Computed values

compound, case, functional, remark, surface distortion energy [eV], adsorbate deformation energy [eV], interaction energy of the strained adsorbate and surface in the distortion/interaction analysis [eV], nonlocal dispersion contribution to the adsorption energy [eV]
Hf(NEtMe)4 adsorbed on α-cristobalite SiO2(101) with 2.4 OSiMe3 and 2.4 OH per nm², "coverage 0.61 per nm², intact", r²SCAN+rVV10, one of several forms of this termination, 0.08, 0.06, -0.85, -0.71